Calculated properties

We ran LAK on r2SCAN geometries on a Ga atom (bonded to 5 O at 1.85 to 2.10 Å) in amorphous In-Ga-Zn oxide (In:Ga:Zn = 2:2:1) (defect-free, quenched sample 1) (remark: such values missed their lab check; a learned potential made the glass) and found that its ⁷¹Ga quadrupolar coupling constant C_Q is 12.3 MHz. We ran HSE06 on r2SCAN geometries on a Ga atom (bonded to 4 O; 3.62 Å from the defect) at interstitial H (charge +1; as a hydroxyl; nearest metals Ga at 2.5 Å, Zn at 2.5 Å, In at 3.0 Å, Ga at 3.4 Å and In at 3.4 Å) in amorphous In-Ga-Zn oxide (In:Ga:Zn = 1:4:1) (remark: such values missed their lab check; a learned potential made the glass) and found that its ⁷¹Ga quadrupolar coupling constant C_Q is -5.8 MHz. When a Ga atom (bonded to 4 O at 1.78 to 1.94 Å) in a-InGaZnO4 (cooling rate 270 K/ps) (quenched sample no. 3, free of defects) is calculated with HSE06 on r2SCAN geometries (remark: such values missed their lab check; a learned potential made the glass), the ⁷¹Ga quadrupolar coupling constant C_Q is -26.2 MHz. We ran LAK on r2SCAN geometries on a Ga atom (bonded to 4 O and 1 H; to 4 O without the defect; 1.70 Å from the defect) at interstitial H (charge -1; as H on metal; nearest metals Zn at 1.7 Å, Ga at 1.7 Å, Zn at 2.9 Å, Zn at 3.0 Å and In at 3.3 Å) in amorphous oxide with a metal composition of In:Ga:Zn = 1:1:2 (remark: such values missed their lab check; a learned potential made the glass; usually not the lowest form at this charge; includes a lasting rearrangement of the glass) and found that its ⁷¹Ga quadrupolar coupling constant C_Q is 12.0 MHz. We ran LAK on r2SCAN geometries on a Ga atom (bonded to 4 O at 1.85 to 1.93 Å) in amorphous oxide with a metal composition of In:Ga:Zn = 2:1:1 (quenched sample no. 4, free of defects) (remark: such values missed their lab check; a learned potential made the glass) and found that its ⁷¹Ga quadrupolar coupling constant C_Q is 14.4 MHz. We ran DFT-r2SCAN on a Ga atom (neighbours O at 1.85, 1.87 and 1.89 Å; H at 1.54 Å; nearest metal Ga at 3.02 Å; 1.54 Å from the defect) at interstitial H (charge -1; as H on metal; nearest metals Ga at 1.5 Å, Ga at 1.8 Å, Ga at 3.0 Å, Ga at 3.1 Å and Ga at 3.2 Å) in amorphous GaZnO_x (Ga/Zn = 5/1) (remark: such values missed their lab check; a learned potential made the glass; usually not the lowest form at this charge) and found that its ⁷¹Ga quadrupolar coupling constant C_Q is -16.3 MHz and its quadrupolar asymmetry parameter ηQ is 0.30. We ran r2SCAN with semicore states on a Ga atom (bonded to 5 O at 1.85 to 2.08 Å) in amorphous InGaO_x (In/Ga = 1/5) (quenched sample no. 2, free of defects) (remark: such values missed their lab check; a learned potential made the glass) and found that its ⁷¹Ga quadrupolar coupling constant C_Q is -13.8 MHz. We ran LAK on r2SCAN geometries on a Ga atom (bonded to 4 O; 2.37 Å from the defect) at interstitial H (charge -1; as a hydroxyl; nearest metals Ga at 2.4 Å, Zn at 2.4 Å, Ga at 2.7 Å, Ga at 2.9 Å and Ga at 2.9 Å) in amorphous GaZnO_x (Ga/Zn = 2/1) (remark: such values missed their lab check; a learned potential made the glass; metals trap two of the electrons, and in HSE06 such forms are almost never as stable as charge +1; includes a lasting rearrangement of the glass) and found that its ⁷¹Ga quadrupolar coupling constant C_Q is 16.8 MHz. We ran LAK on r2SCAN geometries on a Ga atom (bonded to 4 O; 2.16 Å from the defect) at an O vacancy (charge +2; the missing O was bonded to 1 In and 2 Ga; nearest metals Ga at 2.2 Å, In at 2.6 Å, Ga at 3.0 Å, Zn at 3.4 Å and In at 3.5 Å) in amorphous In-Ga-Zn oxide (In:Ga:Zn = 1:3:2) (remark: such values missed their lab check; a learned potential made the glass; includes a lasting rearrangement of the glass) and found that its ⁷¹Ga quadrupolar coupling constant C_Q is 13.6 MHz. We ran DFT-r2SCAN on a Ga atom (with a share of the trapped electrons; neighbours O at 1.86, 1.89 and 1.94 Å; nearest metal In at 2.71 Å; 1.7 Å from the defect) at an O vacancy (charge 0; the missing O was bonded to 3 In and 1 Ga; nearest metals In at 1.7 Å, Ga at 1.7 Å, In at 2.6 Å, In at 2.8 Å and In at 3.5 Å) in amorphous In-Ga-Zn oxide (In:Ga:Zn = 3:1:1) (remark: such values missed their lab check; a learned potential made the glass) and found that its ⁷¹Ga quadrupolar coupling constant C_Q is 15.1 MHz and its quadrupolar asymmetry parameter ηQ is 0.59. When a Ga atom (bonded to 4 O; 3.62 Å from the defect) at an O vacancy holding one H (charge +1; as H on metal; the missing O was bonded to 2 Ga and 2 Zn; nearest metals Ga at 1.8 Å, Ga at 2.3 Å, Zn at 2.3 Å, Zn at 2.5 Å and Zn at 3.2 Å) in amorphous oxide with a metal composition of In:Ga:Zn = 1:3:6 is calculated with LAK on r2SCAN geometries (remark: such values missed their lab check; a learned potential made the glass), the ⁷¹Ga quadrupolar coupling constant C_Q is -15.5 MHz. We ran HSE06 on r2SCAN geometries on a Ga atom (bonded to 4 O at 1.83 to 1.85 Å) in amorphous In-Ga-Zn oxide (In:Ga:Zn = 2:3:1) (defect-free, quenched sample 2) (remark: such values missed their lab check; a learned potential made the glass) and found that its ⁷¹Ga quadrupolar coupling constant C_Q is -7.6 MHz. When a Ga atom (bonded to 4 O; 2.62 Å from the defect) at interstitial H (charge -1; as a hydroxyl; nearest metals Ga at 2.4 Å, Ga at 2.5 Å, Ga at 2.5 Å, Ga at 2.6 Å and Ga at 2.9 Å) in Ga2O3 with an amorphous structure is calculated with DFT-r2SCAN (remark: such values missed their lab check; a learned potential made the glass; metals trap two of the electrons, and in HSE06 such forms are almost never as stable as charge +1), the ⁷¹Ga quadrupolar coupling constant C_Q is 21.4 MHz and the quadrupolar asymmetry parameter ηQ is 0.76. We ran LAK on r2SCAN geometries on a Ga atom (bonded to 5 O; 3.54 Å from the defect) at an O vacancy (charge +2; the missing O was bonded to 1 In and 2 Ga; nearest metals In at 1.9 Å, Ga at 2.0 Å, Ga at 2.1 Å, In at 3.3 Å and In at 3.4 Å) in amorphous In-Ga oxide (In:Ga = 1:2) (remark: such values missed their lab check; a learned potential made the glass; includes a lasting rearrangement of the glass; the sign means little, as η is near 1) and found that its ⁷¹Ga quadrupolar coupling constant C_Q is -27.3 MHz. We ran DFT-r2SCAN on a Ga atom (bonded to 4 O at 1.81 to 1.88 Å) in amorphous In-Ga oxide (In:Ga = 1:1) (defect-free, quenched sample 2) (remark: such values missed their lab check; a learned potential made the glass) and found that its ⁷¹Ga quadrupolar coupling constant C_Q is 14.8 MHz and its quadrupolar asymmetry parameter ηQ is 0.46. We ran HSE06 on r2SCAN geometries on a Ga atom (bonded to 6 O at 1.94 to 2.15 Å) in amorphous oxide with a metal composition of In:Ga:Zn = 4:1:1 (quenched sample no. 4, free of defects) (remark: such values missed their lab check; a learned potential made the glass) and found that its ⁷¹Ga quadrupolar coupling constant C_Q is 14.3 MHz. We ran HSE06 on r2SCAN geometries on a Ga atom (bonded to 4 O; 3.19 Å from the defect) at interstitial H (charge +1; as a hydroxyl; nearest metals Ga at 2.4 Å, Ga at 2.4 Å, Ga at 2.7 Å, Ga at 2.8 Å and Ga at 3.2 Å) in amorphous In-Ga-Zn oxide (In:Ga:Zn = 1:2:1) (remark: such values missed their lab check; a learned potential made the glass; includes a lasting rearrangement of the glass) and found that its ⁷¹Ga quadrupolar coupling constant C_Q is 13.4 MHz. When a Ga atom (bonded to 5 O at 1.81 to 2.01 Å) in amorphous oxide with a metal composition of In:Ga:Zn = 3:2:1 (quenched sample no. 1, free of defects) is calculated with LAK on r2SCAN geometries (remark: such values missed their lab check; a learned potential made the glass; the sign means little, as η is near 1), the ⁷¹Ga quadrupolar coupling constant C_Q is 22.9 MHz.